1. NbWCr2N2(1 0 0) slab (P4/nmm), 9.0-Å-thick slab: r²SCAN (remark: doubtful: it includes the strain energy of another functional's geometry) surface energy 3.27 J/m²
2. PdNi3(1 1 0) slab (Pmmm), 8.3-Å-thick slab: GGA-PBEsol surface energy 2.00 J/m²